Simulation summary

* high-pressure orthorhombic WO2: r2SCAN+U bulk modulus B_0 239 GPa
* HgWS2 in R3m: r2SCAN+rVV10 bulk modulus B_0 51 GPa
* CuMg2Se6 in P-3: r2SCAN+rVV10 bulk modulus B_0 61 GPa
* GdBiFe2O6 in R3: DFT (r2SCAN) bulk modulus B_0 136 GPa
* Ti5Pt3 in P63/mcm: DFT-PBEsol bulk modulus B_0 178 GPa
* BeGaAsTe in Pmn21: r2SCAN+rVV10 bulk modulus B_0 67 GPa
* ordered MoGe0.75Si0.25 in R3: DFT (r2SCAN) bulk modulus B_0 205 GPa
* MgSi2B2 in P-3m1: DFT (LDA) bulk modulus B_0 128 GPa
* pyrargyrite Ag3SbS3: r2SCAN+rVV10 bulk modulus B_0 36 GPa
* Y7ZrW4N16 in R-3m: DFT (r2SCAN) bulk modulus B_0 188 GPa
* Cu2MgHfO4 in C2/m: r2SCAN+U bulk modulus B_0 132 GPa
* NaNi2O4 in P2/m: r2SCAN+U bulk modulus B_0 96 GPa
* w-BN in P63mc: r2SCAN+rVV10 bulk modulus B_0 394 GPa; vs measured: bulk modulus = 400 GPa (wurtzite, 300 K)
* Ta2IrB2 in P4/mbm: DFT (r2SCAN) bulk modulus B_0 314 GPa
* Cs2Pd in Fm-3m: DFT-PBEsol bulk modulus B_0 10 GPa
* Be2(BO3)(OH)·H2O in P1: DFT (r2SCAN) bulk modulus B_0 78 GPa